S at the Σ11 (113)[1-10] symmetric tilt grain boundary in bcc Mo, one solute atom per 0.99 nm² by RPBE (remark: the same calculation in r2SCAN missed its lab check) -> segregation energy at the preferred site with respect to the substitutional position in bulk Mo (negative = exothermic) -2.45 eV